| Crystal | Space group | Theory | net spin moment [μ_B/atom] |
|---|---|---|---|
| SrHf2S4 | #10 | DFT-r2SCAN | 0.0 |
| LiCrTe2 | #164 | r²SCAN+rVV10 | 0.0 |